Formula & Space group & System & Method & Result \\
\hline
SrC$_{2}$-II & C2/c, no. 15 & -1% uniaxial strain parallel to [001] & PBE & distance from strontium to the furthest atom in its first coordination sphere 3.003 Å; ⟨ε$_{⊥}$⟩ 0.384 % \\
Bi1 Sb1 Se1 Te2 & Cm, no. 8 & -2.4% uniaxial strain parallel to [100] & r2SCAN+D3(BJ) & cell volume per atom 31.6 A^3/atom \\
Al1 Ba4 Ga3 H4 Si4 & P3m1, no. 156 & - & HSE06 & calculated E$_{g}$ (direct) 1.467 eV \\
ordered Mo$_{0.5}$W$_{0.5}$O$_{3}$ & P4/mmm, no. 123 & - & PBE & cell volume per atom 14.0 A^3/atom \\